[HISS+SOC] (11-20)-oriented rhombohedral KIrS2 surface [R3m, no. 160], slab thickness = 9.2 Å: ionization energy = 4.13 eV
[LDA] (1 1 0)-oriented monoclinic SrTcO3 surface [C2/m, no. 12], slab thickness = 10.4 Å: ionization energy = 3.94 eV
[v2-sregTM] LaAuAsH [P3m1], (11-20) surface, 13.0 Å film: ionization energy = 4.08 eV
[r²SCAN] (1 0 0)-oriented orthorhombic ordered PbSe0.5Te0.5 surface [Pmn2_1, no. 31], slab thickness = 9.1 Å: ionization energy = 4.75 eV